- Mo2Co3Si (space group P63/mmc): DFT (PBEsol) bulk modulus K 291 GPa